First-principles data

compound  symmetry  case  theory  surface LUMO depth below the bulk conduction band minimum [eV]  scalar surface stress ½ Tr f (positive if tensile) [N/m]
CdCuO4V  Cmcm, no. 63  (100) slab, terminated by O over CuCdVO2  r²SCAN  0.76  1.0